Simulation summary

Within HSE06 hybrid DFT, the phosphorus–vacancy complex (P(Si)–v(Si)) in 4H-SiC (in the lowest form on its migration path) (remark: a rival form or path lies close; not checked against measurements) is found to have a relaxation volume (charge +1, Fermi level at the valence band top) of -9.8 Å³ and a relaxation volume (charge +1, Fermi level at the conduction band bottom) of -9.5 Å³.

Within ωB97M-V//ωB97X-D3(BJ), the gas-phase dissociative ionization e⁻ + SiCl2(OSiMe3) → SiCl2⁺ + OSiMe3 + 2 e⁻ (remark: not checked against measurements) is found to have a thermochemical threshold energy at 0 K of 13.34 eV.

The carbon–carbon complex (C(O)–C(O)) in β-Ga2O3 (in its lowest form at each charge) was studied in DD-r2SCAN (remark: the supercell may bias an open shell's anisotropy; not checked against measurements), where its slope of the formation energy with tensile biaxial strain in the (001) plane (charge -1, Fermi level at the valence band top) equals -276 meV/% and its slope of the formation energy with tensile strain under uniaxial stress along [100] (charge -1, Fermi level at the valence band top) equals -108 meV/%.

Within r2SCAN+rVV10 + transition-state theory with a kT/h prefactor, a Si dangling bond (back-bonded to two Ge and one Si) near the HfO2/SiO2/Si0.75Ge0.25(001) interface with Si0.75Ge0.25 strained to Si (0.6 Å into the Si0.75Ge0.25 from interface 4, the lower (001) face of Si0.75Ge0.25 against SiO2, total charge 0, reaction: Si• + NH3 → Si-NH2 + H) (remark: one path at one site in one model; the bonds that change differ from those named; the released atom ends up bonded, not free; not checked against measurements) is found to have a log10 of the zero-point-corrected forward rate per second (at 125 °C) of 0.2, a log10 of the zero-point-corrected forward rate per second (at 400 °C) of 5.6, a log10 of the zero-point-corrected reverse rate per second (at 125 °C) of 8.2 and a log10 of the zero-point-corrected reverse rate per second (at 400 °C) of 10.4.

one Cr atom on free-standing pristine monolayer h-BN, at 4% biaxial tension was studied in rev-vdW-DF2 on r2SCAN+rVV10 geometries (remark: not checked against measurements; assumes that the spin changes freely), where its barrier to pass through the sheet from where it lands equals 4.48 eV.

Within r2SCAN on r2SCAN+rVV10 geometries, a surface O atom (bonded to 3 Ti, and to Hf of the adsorbate; 1.1 Å below the adsorbate-free surface's top heavy atom) beside the adsorbed product of the step Hf(NMe2)4 → Hf(NMe2)3* + NMe2* on bare rutile TiO2(110) (coverage 0.87 per nm²) (remark: the product may have lower forms) is found to have a Bader charge of O (ground state) of -1.26 e and a Bader charge of O (with the core hole, counting its charge) of -0.81 e.

The etch step (*O)2SiF2 + H2S(g) → (*O)SiF2(SH) + *OH (H2S breaking the Si-O back bond; once the site has reacted with 1 HF) on α-cristobalite SiO2(101) with 4.9 single silanols per nm² (1.63 nm² cell) was studied in HSE06-D3(BJ)//r2SCAN+rVV10 with a CCSD(T) cluster correction (remark: r2SCAN+rVV10 missed its lab check on barriers; a higher saddle may lie on the way), where its activation barrier (from the adsorbed state) equals 2.13 eV, its transition-state energy (relative to the separated reactants) equals 1.63 eV and its reverse barrier equals 1.07 eV.

Within LAK on r2SCAN geometries, a Ga atom (bonded to 5 O at 1.85 to 2.08 Å) in amorphous oxide with a metal composition of In:Ga:Zn = 1:2:1 (defect-free, quenched sample 1) (remark: such values missed their lab check; a learned potential made the glass) is found to have a quadrupole coupling C_Q of ⁷¹Ga of -22.8 MHz.

An O atom (bonded to 3 In and 1 Zn at 2.00 to 2.33 Å) in amorphous oxide with a metal composition of In:Ga:Zn = 3:1:2 (defect-free, quenched sample 3) was studied in r2SCAN with semicore states (remark: such values missed their lab check; a learned potential made the glass), where its quadrupole coupling C_Q of ¹⁷O equals -2.09 MHz.

the reaction MoO2(HCl)N* → MoO2N* + HCl* on Mo/N-terminated β-Mo2N(001) was studied in optB88-vdW//rev-vdW-DF2 (remark: the same calculation in rev-vdW-DF2 missed its lab check; only an estimate, as no saddle converged; further bonds break past the saddle), where its activation barrier from the adsorbed reactant equals 0.02 eV.

a single gas-phase pair of neutral Mg and Fe atoms (lowest electronic state found, head-on collision, by centre-of-mass energy) was studied in scalar-relativistic PBE0 (remark: not checked against measurements), where its distance of closest approach (at 1 eV) equals 1.980 Å, its distance of closest approach (at 3 eV) equals 1.744 Å, its distance of closest approach (at 10 eV) equals 1.425 Å, its distance of closest approach (at 30 eV) equals 1.142 Å, its distance of closest approach (at 100 eV) equals 0.878 Å and its distance of closest approach (at 300 eV) equals 0.638 Å.

The reaction Mo(NtBu)2(NMe2)2 → Mo(NtBu)(NMe2)2* + NtBu* (Mo(NtBu)2(NMe2)2 = bis(tert-butylimido)bis(dimethylamido)molybdenum) at a full inhibitor layer of acetic acid (bound by AcOH → C2H3O* + O* + ½ H2; 3.9 per nm²) on pristine Mo(110) (1.54 nm² cell, gas at 10 Pa) was studied in transition-state theory on rev-vdW-DF2//r2SCAN+rVV10 (remark: not checked against measurements; an unconfirmed saddle; the inhibitors move aside, over an unknown barrier; with estimated vibrations), where its Arrhenius activation energy of the reaction from the adsorbed state (250 °C) equals 1.59 eV, its log10 of the rate constant of the reaction from the adsorbed state in s⁻¹ (250 °C) equals -5.8, its log10 of the reverse rate constant in s⁻¹ (250 °C) equals 0.2 and its log10 of the forward rate per site in s⁻¹, ignoring the reverse reaction (250 °C) equals -14.6.